Calculated properties

r2SCAN predicts that Al2InGaN4 (Amm2, No. 38) has a theoretical band gap of 2.12 eV.
DD-RSH-CAM gives CdHgZn2Te4 (Cm, No. 8) (+2% axial strain in the [100] direction) a theoretical band gap of 1.37 eV.
r2SCAN predicts that BaLa2Ga3 (P4/mmm) (on the lattice of CaLa2Ga3) has a mean distance to the nearest neighbour of 3.175 Å and a mean distance from the Ba site to its 8 nearest neighbours of 3.402 Å.
PBEsol+SOC predicts that Cu2MnSnOSe3 (Cm, No. 8) has a density of states within about 0.2 eV of the Fermi level of 0.137 states/eV per atom, a largest spin moment on one atom of 4.172 μB and a largest orbital moment on one atom, in size of 0.009 μB.
r2SCAN predicts that Sc2GeTe (R-3m, No. 166) (remark: doubtful) has a resistivity at 300 K of 25.7 μΩ cm.
HSE06 gives Al2GeSe (I-42d) (remark: doubtful: it includes the strain energy of another functional's geometry) a formation energy of -0.43 eV/atom.
r2SCAN predicts that MgZr3N (Pmmm, No. 47) (remark: without LO-TO splitting) has a highest zone-center phonon of 564 cm-1.
r²SCAN+D3(BJ) gives t-ZrO2 a static dielectric constant of 49.2. As measured, it has a static permittivity of 26 (tetragonal, ceramic, 298 K, at 100 kHz).
r2SCAN gives LiNi2P2 (I4/mmm, No. 139) (+3% (001) biaxial strain) a density of states within about 0.2 eV of the Fermi level of 0.482 states/eV per atom, an energy relative to the unstrained cell of 14.13 meV/atom and a mean in-plane stress, positive in tension of 5.740 GPa.
r2SCAN predicts that RbScIn2I6 (R3, No. 146) has a static dielectric constant of 12.5.
PBEsol gives SrCaBiSbO6 (R3, No. 146) a static dielectric constant of 27.8.
r2SCAN gives LiVOsGe (F-43m, No. 216) (in the unit cell of LiVOsSi) a mean distance to the nearest neighbour of 2.534 Å and a mean distance from the Ge site to its 8 nearest neighbours of 2.534 Å.
r2SCAN gives Sn2GeSi2 (R-3m) (+1.6% biaxial strain in the (0001) plane) a lowest optical phonon at the zone centre (negative if imaginary) of 33.27 cm⁻¹.
PBEsol predicts that InGaSc2N4 (R3m, No. 160) has a lowest optical phonon at the zone centre (negative if imaginary) of 69.46 cm⁻¹, a mean electronic relative permittivity of 7.027 and a long-wavelength refractive index (mean over directions) of 2.651.
optB88-vdW predicts that MoIr4Al5 (P4/mmm, No. 123) has a density of states within about 0.2 eV of the Fermi level of 0.454 states/eV per atom.
BEEF-vdW gives TaPt (Cmcm, No. 63) (+1.5% (010) biaxial strain) a volume of 17.3 Å³/atom.
HSE06 predicts that HfNbPtSe6 (P3m1, No. 156) has a density of states within about 0.2 eV of the Fermi level of 0.214 states/eV per atom.
HSE06 gives TaP (I41md, No. 109) a volume of 15.6 Å³/atom.
rSCAN predicts that calcite (CaCO3) (+1.5% (10-10) biaxial strain) has a theoretical band gap of 5.63 eV.
PET-OMat-S (machine-learned potential) predicts that Ti3Ag (Pm-3n, No. 223) (-2% (001) biaxial strain) (remark: without LO-TO splitting) has a highest zone-center phonon of 301 cm-1.
r2SCAN predicts that La4O4TeS (Cmmm, No. 65) (-0.8% (100) biaxial strain) has an energy relative to the unstrained cell of 1.260 meV/atom and a mean in-plane stress, positive in tension of -1.204 GPa.
M05 predicts that MgHfIrGa (F-43m, No. 216) has a theoretical band gap of 2.57 eV.
PBEsol gives GaAlBAs3 (P3m1, No. 156) (-3% (0001) biaxial strain) a theoretical band gap of 0.24 eV.
r²SCAN+D3(BJ) gives CaAgI2Br (C2) (remark: without LO-TO splitting) a highest zone-center phonon of 191 cm-1.